* unsupported 16-cation-layer (011) slab cleaved from ferroelectric o-ZrO₂ (Pca21), bare slab, polar direction along c, face labels follow the polarization of the bulk-truncated structure: r2SCAN+rVV10 (remark: not checked against measurements; the film left that phase as it relaxed, and what it became depends on the search) excess energy per surface area (mean of both faces, relative to the crystal) 1.755 J/m², energy relative to the bulk monoclinic (P21/c) phase 293.7 meV per cation, vacuum level at the polarization's positive face minus that at its negative face 0.00 eV
* gas-phase reaction Si3H8 → SiH(SiH3)2 + H: a collision-limit estimate on ωB97M-V//PBE0-D3(BJ) (remark: not checked against measurements) log10 of an upper bound on the high-pressure rate constant in s⁻¹ (200 °C) -23.0, log10 of an upper bound on the high-pressure rate constant in s⁻¹ (300 °C) -16.0, log10 of an upper bound on the high-pressure rate constant in s⁻¹ (400 °C) -11.1